DFT results

Within DFT (PBEsol), AlCu (No. 123) (remark: doubtful) is found to have a mean Fermi velocity of 8.609 10⁵ m/s. Within PW91, CoPdO2 delafossite (uniaxially strained by -1.5% along [11-20], zero transverse strain) is found to have a mean Fermi velocity of 4.756 10⁵ m/s. Ga3Te (No. 225) was studied in DFT (PBEsol) (remark: doubtful), where its mean Fermi velocity equals 8.906 10⁵ m/s. Within DFT (PBEsol), RuCrN2 (P3m1) (remark: doubtful) is found to have a mean Fermi velocity of 2.499 10⁵ m/s. NiAs-type CrSb (under 10 GPa) was studied in r2SCAN+rVV10 (remark: doubtful), where its mean Fermi velocity equals 5.780 10⁵ m/s. CaSn (Cmcm) was studied in DFT (r2SCAN) (remark: doubtful), where its mean Fermi velocity equals 4.080 10⁵ m/s. ZrN (No. 194) was studied in RPBE (remark: doubtful), where its mean Fermi velocity equals 4.507 10⁵ m/s. Si (P63/mmc) was studied in DFT (LDA) (remark: doubtful), where its mean Fermi velocity equals 14.58 10⁵ m/s. AlCoAg2 (No. 123) was studied in WC, where its mean Fermi velocity equals 3.134 10⁵ m/s. GePb3 (P-4m2) (at 2 GPa) was studied in SCAN (remark: doubtful), where its mean Fermi velocity equals 6.247 10⁵ m/s. Within DFT (PBE), TaNbAsP (Imm2) (+2% uniaxial strain along [100], other dimensions held) is found to have a mean Fermi velocity of 3.140 10⁵ m/s, an energy relative to the unstrained cell of 5.991 meV/atom and a uniaxial stress, positive in tension of 5.909 GPa. Within DFT (LDA), Ga2PtMn (No. 225) (fixed MnCoGa2 cell) is found to have a mean Fermi velocity of 5.212 10⁵ m/s and a largest spin moment on one atom of 0.000 μB.